DFT (PBE) gives corundum-type In2S3 (biaxial ε_∥ = +0.8%, (0001) plane) a minimum optical phonon frequency ω_min at the Γ point (imaginary modes negative) of 58.41 cm⁻¹.